Calculations on an O atom (bonded to 2 Ga; 3.78 Å from the defect) at an O vacancy holding one H (charge +1; as H on metal; the missing O was bonded to 2 Ga and 1 Zn; nearest metals Ga at 1.6 Å, Zn at 2.4 Å, Ga at 2.4 Å, Ga at 3.1 Å and Ga at 3.1 Å) in a-GaZnO (Ga:Zn = 2:1) with HSE06 on r²SCAN geometries (remark: such values missed their lab check; a learned potential made the glass) yield a quadrupole coupling C_Q of ¹⁷O of -5.86 MHz.
With LAK on r²SCAN geometries, we obtain for an O atom (bonded to 1 In and 2 Zn; 2.97 Å from the defect) at an O vacancy holding one H (charge +1; as H on metal; the missing O was bonded to 1 Ga and 3 Zn; nearest metals Zn at 1.8 Å, Zn at 2.0 Å, Zn at 2.3 Å, Ga at 2.9 Å and Zn at 3.4 Å) in amorphous mixed oxide of indium, gallium and zinc in the atomic proportions 2:1:3 (remark: such values missed their lab check; a learned potential made the glass) a quadrupole coupling C_Q of ¹⁷O of 5.05 MHz.
Calculations on an O atom (bonded to 4 Zn; to 5 Zn without the defect; 2.88 Å from the defect) at an O vacancy holding one H (charge -1; as H on metal; the missing O was bonded to 4 Zn; nearest metals Zn at 1.7 Å, Zn at 1.8 Å, Zn at 2.3 Å, Zn at 3.2 Å and Zn at 3.4 Å) in a-InZnO (In:Zn = 1:2) with HSE06 on r²SCAN geometries (remark: such values missed their lab check; a learned potential made the glass; it may ionize in a larger cell; metals trap two of the electrons, and in HSE06 such forms are almost never as stable as charge +1; includes a lasting rearrangement of the glass) yield a quadrupole coupling C_Q of ¹⁷O of 5.94 MHz.
Calculations on an O atom (bonded to 1 Ga and 3 Zn at 1.85 to 2.11 Å) in amorphous Ga-Zn oxide (Ga:Zn = 1:1) (defect-free, quenched sample 6) with r2SCAN meta-GGA (remark: such values missed their lab check; a learned potential made the glass) yield a quadrupole coupling C_Q of ¹⁷O of 3.02 MHz and a field-gradient asymmetry η of 0.68.